- Rb2CuAgC4 [P-3m1]: DFT-HSE06 enthalpy of formation 0.3 eV per atom
- Ca6Sn5Si7O30 [P-1]: r2SCANh calculated energy gap including spin-orbit interaction 5.24 eV, energy relative to the most stable decomposition products 18 meV atom⁻¹
- Li2IrSn2 [I4_1/amd]: DFT-r2SCAN bulk modulus 67 GPa
- BiCoAsO6 [C2]: DFT-r2SCAN magnetic moment per atom 0.0 μB/atom